Calculated properties

We ran HSE06 on In on Hf's site next to a vacancy of O in monoclinic HfO2 (P21/c) (charge 0, spin 1/2, on the O site with 3 Hf at a mean 2.08 Å, about C1 symmetry, nucleus: O with 3 Hf at 2.14 to 2.21 Å and 1 In at 2.19 Å, 2.19 Å from the atom with the most spin) (remark: this charge is never the stable one) and found that its principal ¹⁷O hyperfine value (smallest in size) is -28.4 MHz, its principal ¹⁷O hyperfine value (middle in size) is -28.6 MHz, its principal ¹⁷O hyperfine value (largest in size) is -44.9 MHz and its core-polarization part of the isotropic ¹⁷O hyperfine coupling is 4.09 MHz.